formula & space group & system & method & remark & substitution energy [eV] \\
\hline
Co$_2$HfSi$_2$ & I4/mmm & magnesium incorporated on the cobalt sublattice (Mg$_\text{Co}$), 1/10 substitution & HSE06 & - & 2.44 \\
zirconium trisulfide & P2$_1$/m & aluminum incorporated on the sulfur sublattice (Al$_\text{S}$) (site 2 of 3), 1/36 substitution & rVV10 & - & 0.90 \\
orthorhombic SiS2 & Ibam & Mg substituting for Si, 1 in 12 & r2SCAN & doubtful: it includes the strain energy of another functional's geometry & 1.91 \\
Mg$_2$YPt$_9$ & P4/mmm & tin incorporated on the magnesium sublattice (Sn$_\text{Mg}$), 1/4 substitution & BLYP & doubtful: it includes the strain energy of another functional's geometry & 1.71 \\
HfZrTaSi$_6$ & P2 & lead incorporated on the tantalum sublattice (Pb$_\text{Ta}$), 1/4 substitution & r2SCAN+SOC & doubtful: it includes the strain energy of another functional's geometry & 4.90 \\
NbRhNi$_4$ & F$\bar{4}$3m & palladium incorporated on the rhodium sublattice (Pd$_\text{Rh}$), 1/4 substitution & PBEsol & - & -0.22 \\
elpasolite Cs$_2$NaYbCl$_6$ & - & strontium incorporated on the sodium sublattice (Sr$_\text{Na}$), 1/4 substitution & PBEsol & doubtful & -3.93 \\
Ti$_2$Ni & Fd$\bar{3}$m & vanadium incorporated on the titanium sublattice (6-fold site), 1/16 substitution & r2SCAN+rVV10 & - & 0.35 \\
ordered In$_{0.75}$Ga$_{0.25}$P$_{0.5}$Sb$_{0.5}$ & P1 & arsenic incorporated on the antimony sublattice (As$_\text{Sb}$) (site 2 of 2), 1/8 substitution & HSE06 & doubtful: it includes the strain energy of another functional's geometry & -0.33 \\
RhAl3 & P42/mnm & Ge substituting for Al (2-fold site), 1 in 24 & HSE06 & doubtful & 1.02 \\
moissanite-6H (silicon carbide) & - & molybdenum incorporated on the silicon sublattice (Mo$_\text{Si}$) (site 3 of 3), 1/24 substitution & r2SCAN+rVV10 & - & 4.06 \\
Co$_4$Si$_5$ & P2$_1$/m & gold incorporated on the cobalt sublattice (Au$_\text{Co}$) (site 1 of 4), 1/16 substitution & r2SCAN+rVV10 & - & 1.47 \\